Calculated properties

Na<sub>2</sub>Li<sub>2</sub>PbSb<sub>2</sub> (R-3m, #166), (10-11) facet, 8.4 Å thick film | GGA-PBEsol | ionization potential (IP): 3.73 eV